Calculated properties

Those unreacted O-H bonds that were held in place (5 per cell) around the step O-HfCl3* + H2S → O-HfCl2(SH)* + HCl (earlier: HfCl4 binds at O-H and loses Cl as HCl) on α-cristobalite SiO2(101) surface with 4.9 single silanol groups per nm² (supercell cross-section 1.6 nm²) was studied in finite-field PBEsol (remark: not checked against measurements; the product may have lower forms; each bond is taken as a local mode), where its post-reaction IR intensity summed over their stretching modes, with the field perpendicular to the surface equals 156 km/mol.
Within PBEsol on HSE06 geometries, the Sc-vacancy pair (Sc_Mg–Va_O) in rock-salt MgO (spin-1/2 center with charge 0 and roughly C_2v symmetry) is found to have a N↑ − N↓ summed over all Mg atoms of 0.23 electrons, a N↑ − N↓ summed over all O atoms of 0.17 electrons and a N↑ − N↓ summed over all Sc atoms of 0.60 electrons.
Within r2SCAN, gallium on the aluminum sublattice at the Al-core 30° Shockley partial dislocation in AlSb in F-43m (Burgers vector 1/6⟨112⟩, line along ⟨110⟩, glide plane (111), core structure: glide set, with its core atoms paired along the line, one defect per 17.5 Å of line) (remark: this method missed its lab check in Si) is found to have a defect–dislocation interaction energy at defect charge q = 0, with attraction counted as positive of 0.21 eV.
Within ωB97M-V//ωB97X-D3(BJ), gaseous Zr(GeH3)(NMe2)3 (name: tris(dimethylamido)(germyl)zirconium) is found to have a Ge 4p character of the orbital vacated on vertical ionization of 57 %, a Zr 4d character of the orbital vacated on vertical ionization of 13 %, a H 1s character of the orbital vacated on vertical ionization of 12 %, a Ge 4s character of the orbital vacated on vertical ionization of 5 %, a Zr 5s character of the orbital vacated on vertical ionization of 5 % and an ionized-orbital character not attributable to occupied free-atom shells (vertical ionization) of 4 %.
Within r2SCAN+rVV10, the reaction W-O + NH3 → W-NH2 + H-O of one molecule with one W-O bond in amorphous WO3 network (at one W–O–W linkage of 112°, 1.83 Å breaking bond selected for a low-energy final state, target W bonded to 6 O, leaving O to 2 W) (remark: barely checked against measurements; a learned potential made the glass; other bonds change too; its cells are open ones, with large voids; probably about 0.2 eV too low, to judge by coupled cluster on molecules; the search is unsure in glasses with a metal; the attacked bond doesn't fully break) is found to have a ΔE‡ (relative to the separated gas molecule and glass) of -0.14 eV and an activation energy relative to the molecule's lowest-energy state next to the bond of 1.43 eV.
Within HSE06 on r2SCAN geometries, an O atom (bonded to 2 In and 1 Ga at 1.82 to 2.27 Å) in In-Ga-Zn oxide (amorphous, 3:2:1 metal atomic ratio) (pristine structure from quench run 6) (remark: such values missed their lab check; a learned potential made the glass) is found to have a C_Q (e²qQ/h) of ¹⁷O of 5.46 MHz.
Within PBEsol on r2SCAN geometries, Hf substituting for Ru in amorphous Ru50Zr50 (mean across local environments, one per site) (remark: the same calculation in r2SCAN missed its lab check; a learned potential made the glass; some hops differ from the host atom's; only 2 sites gave a value; sites were chosen for an easy hop of the host's atom) is found to have an Ea(vacancy hop) − Ea(Ru self-hop), from barrier difference minus vacancy binding of -0.02 eV.
A Zn atom (bonded to 4 O; to 5 O without the defect; 2.55 Å from the defect) at an O vacancy (charge 0; the missing O was bonded to 2 In and 2 Zn; nearest metals In at 1.7 Å, In at 2.0 Å, Zn at 2.1 Å, Zn at 2.5 Å and In at 3.6 Å) in amorphous indium zinc oxide with an atomic In:Zn ratio of 1:1 was studied in HSE06 on r2SCAN geometries (remark: such values missed their lab check; a learned potential made the glass), where its C_Q(⁶⁷Zn) equals 18.8 MHz.
Within PBEsol ΔSCF on r2SCAN+rVV10 geometries, a C atom (bonded to 3 H and Al) of intact adsorbed AlMe2(OiPr) on pristine monoclinic HfO2(-111) (adsorbed at a surface density of 0.76 × 10¹⁴ per cm²) (remark: not checked against measurements) is found to have a core-level C 1s binding-energy shift (relative to C bonded to 3 H and Al in gaseous AlMe2(OiPr), 1.95 Å from its heavy neighbour) of -1.12 eV.
Within HSE06 on r2SCAN geometries, Si-site S impurity at the 90-degree Shockley partial dislocation in Si in Fd-3m (Burgers vector 1/6⟨112⟩, line along ⟨110⟩, glide plane (111), core structure: glide set, with the double-period reconstruction, one defect per 15.4 Å of line) (remark: not checked against measurements) is found to have an equilibrium charge state q at the dislocation core for EF = E_VBM + Eg/2 of 0.00 e, a lowest-formation-energy charge state in the bulk crystal, EF at midgap of 1 e, a Fermi level above the bulk VBM at which the defect at the core changes between charge states +2 and 0 of 0.14 eV, an ε(+2/+1) − E_VBM in the bulk of 0.55 eV and an ε(+1/0) − E_VBM in the bulk of 0.92 eV.
an added fluorine atom in amorphous TaC (no ZPVE, mean of per-cell values) was studied in r2SCAN (remark: not checked against measurements; the glass itself settled at a site, which makes this unsure; a most stable site has a host atom moved to another place, and a lower one may have been missed; a site's energy may be too low, if the glass itself settled; a learned potential made the glass), where its lowest site solution energy per atom referenced to gaseous F2 equals -4.12 eV.
A free-standing (111) nanofilm (thickness 0.87 nm) of TiSi2 in Fddd (a < b < c setting, 14 atomic layers, Si-terminated on both faces with the cut 0.28 Å above the next Si layer, ordered N adlayer of 4.4 atoms/nm² on the top face, 300 K, current along [1-10]) was studied in r2SCAN (remark: not checked against measurements; for the clean film: partly reconstructed from the ideal cut), where its fraction of the adsorbate-free film's ballistic conductance along the same lattice direction equals 0.932.
Ru in Fm-3m (under a constant hydrostatic tension of 2 GPa, in tension along [100], other stresses relaxed, stress and strain counted from the hydrostatic state) was studied in r2SCAN (remark: past the first instability in r2SCAN), where its volumetric strain at a tensile strain of 22.5% equals 10.9 %, its volumetric strain at a tensile strain of 25% equals 12.0 %, its volumetric strain at a tensile strain of 27.5% equals 13.2 % and its volumetric strain at a tensile strain of 30% equals 14.4 %.
An O atom (bonded to 3 In and 1 Ga; 2.49 Å from the defect) at an O vacancy holding one H (charge -1; as H on metal; the missing O was bonded to 3 In and 1 Ga; nearest metals In at 1.6 Å, Ga at 1.7 Å, In at 2.4 Å, In at 2.4 Å and Ga at 3.6 Å) in amorphous In-Ga oxide (In:Ga = 1:1) was studied in r2SCAN (remark: not checked against measurements; a learned potential made the glass; metals trap two of the electrons, and in HSE06 such forms are almost never as stable as charge +1; without the cell's charged background, about 0.2 eV higher per unit of positive charge; with the core hole its sign may differ), where its initial-state chemical shift of the O 1s binding energy from its mean in the defect-free film equals 0.41 eV and its initial-state O 1s core-level binding energy shift relative to the same atom in the defect-free structure equals -0.23 eV.
Within r2SCAN+rVV10, an isolated W adatom on Cu(111) with 25% Ga in the top layer (remark: functionals disagree on its spin; the added element's arrangement is assumed) is found to have a distance to the closest Cu atom at the transition state for the easiest surface hop of 2.40 Å, a hTS of the easiest hop (zero at the clean surface's outermost atom) of 1.77 Å, a Bader charge at the saddle point of the lowest-barrier hop of 0.23 e and a magnitude of the adatom's Hirshfeld magnetic moment (spin only) at the easiest hop's transition state of 3.51 Bohr magnetons.
Within r2SCAN-D4/SMD//B3LYP-D4, the aqueous-phase oxidation by the ClO⁻ anion of the Si-Si bond in SiH2-Si on a silicon (100) surface modeled by an edge of a ten-atom silicon cage with H termination (reactants plus 3 explicit H2O, etchant conc. 1 M, multistep oxidative route) (remark: this method missed its lab check; the change with temperature is unreliable; only the oxidant's O transfer was searched, and its Cl transfer may be much faster) is found to have a base-10 logarithm of the per-bond Eyring rate in s⁻¹ at 80 °C and an etchant concentration of 1 mol L⁻¹ of 4.9.
An O atom (bonded to 1 In and 2 Ga; 2.65 Å from the defect) at interstitial H (charge -1; as a hydroxyl; nearest metals In at 2.6 Å, Ga at 2.6 Å, In at 2.7 Å, Ga at 2.8 Å and In at 2.8 Å) in In-Ga-Zn oxide (amorphous, 2:3:1 metal atomic ratio) was studied in r2SCAN (remark: not checked against measurements; a learned potential made the glass; metals trap two of the electrons, and in HSE06 such forms are almost never as stable as charge +1; includes a lasting rearrangement of the glass; without the cell's charged background, about 0.2 eV higher per unit of positive charge; with the core hole its sign may differ), where its initial-state chemical shift of the O 1s binding energy from its mean in the defect-free film equals 0.02 eV and its initial-state O 1s core-level binding energy shift relative to the same atom in the defect-free structure equals -0.29 eV.
Within DD-PBE0 on HSE06 geometries, the Mg-Si pair (Mg_Zr–Si_Zr) in monoclinic ZrO2 in P2_1/c (charge -1, spin 1/2, about C1 symmetry, nucleus: O with 1 Si at 1.60 Å, 1 Zr at 2.10 Å and 1 Mg at 2.18 Å, 2.7 Å from the atom with the most spin) (remark: this charge is never the stable one) is found to have a ¹⁷O A_iso of -5.29 MHz, an axial component of the ¹⁷O hyperfine tensor, (A∥ − A_iso)/2 of -5.34 MHz, a ¹⁷O quadrupolar coupling constant CQ of -3.03 MHz and a net unpaired spin inside the atomic Voronoi polyhedron of 0.028 electrons.
the reaction Ir(C2H4)2(acac)* → Ir(C2H4)(acac)* + C2H4* on Ir(111) precovered with 7.4 Si per nm² (1.61 nm² cell, acac: acetylacetonate) was studied in r2SCAN+rVV10//rev-vdW-DF2 (remark: the same calculation in rev-vdW-DF2 missed its lab check on clean surfaces' barriers; the surface itself rearranges; the clean surface's value is doubtful; it binds differently on the clean surface), where its ΔEa,app (covered − clean), with gas-phase reference states equals -0.13 eV.
A free-standing (001) nanofilm (thickness 2.95 nm) of NbAs in I4_1md (asymmetric slab of 20 atomic layers, Nb-terminated top surface) was studied in r2SCAN (remark: magnetic here, unlike the bulk, perhaps spuriously), where its relaxed interlayer distance between layers 1 and 2 from the top equals 0.761 Å, its relaxed interlayer distance between layers 2 and 3 from the top equals 2.010 Å and its relaxed interlayer distance between layers 3 and 4 from the top equals 0.979 Å.
Within r2SCAN+rVV10, a wurtzite AlN(0001) film sandwiched between two Al(111) electrodes under short-circuit boundary conditions (8 cation planes thick, fcc Al strained to fit the film, abrupt single-domain model, polarized from bottom to top, with one N vacancy in the layer of cation plane 2 from the bottom, one per 58 Å², neutral cell, planes counted from the interface that the polarization points away from) (remark: not checked against measurements; an electrode reconstructed) is found to have a layer-resolved defect-induced band shift vs. EF (cation layer 1) of -0.51 eV, a layer-resolved defect-induced band shift vs. EF (cation layer 2) of -0.97 eV, a layer-resolved defect-induced band shift vs. EF (cation layer 3) of -0.71 eV, a layer-resolved defect-induced band shift vs. EF (cation layer 4) of -0.56 eV, a layer-resolved defect-induced band shift vs. EF (cation layer 5) of -0.42 eV and a layer-resolved defect-induced band shift vs. EF (cation layer 6) of -0.29 eV.
A Hf atom (in HfI2; bonded to 2 I, and to 3 Si and 3 Ni of the surface) of reacted HfI4 (split into HfI2 (on Ni and Si), I (on Ni) and I (on Si)) on bare, unpassivated NiSi(010) (space group No. 62, Pnma setting, b shortest) (adsorbed at a surface density of 0.89 × 10¹⁴ per cm²) was studied in RPBE ΔSCF on r2SCAN+rVV10 geometries (remark: its lab check passed, but had no case like this; the thin slab distorts; the surface is metastable, as it has a lower form; its calibration, in a metal, may not carry over; other products may be lower; less sure for a transition metal in a compound), where its EB(Hf 4f7/2) (EF = 0, calibrated to one experimental line) equals 14.86 eV.
Within DD-RSH-CAM, Rh on the Li site (Rh_Li) in ferroelectric LiNbO3 in R3c is found to have a no-phonon line energy for electron trapping by the defect in charge state +3 of 4.09 eV, a lattice relaxation energy for electron capture by the +3 charge state of 0.96 eV, a mean phonon energy Eph for capture of an electron by the +3 charge state of 79 meV, a Huang–Rhys factor (lower bound) for electron capture in the +3 charge state of 12.1, a classical electron capture barrier for charge state +3 of 2.56 eV and an emission peak energy for radiative electron capture in charge state +3 of 3.14 eV.
An In atom (bonded to 6 O; 3.29 Å from the defect) at an O vacancy (charge +2; the missing O was bonded to 3 In; nearest metals In at 1.8 Å, In at 2.4 Å, In at 2.5 Å, In at 3.2 Å and In at 3.3 Å) in amorphous In-Ga-Zn oxide (In:Ga:Zn = 10:1:1) was studied in r2SCAN (remark: not checked against measurements; a learned potential made the glass; without the cell's charged background, about 0.2 eV higher per unit of positive charge; with the core hole its sign may differ), where its initial-state chemical shift of the In 1s binding energy from its mean in the defect-free film equals -0.16 eV and its initial-state In 1s core-level binding energy shift relative to the same atom in the defect-free structure equals -0.21 eV.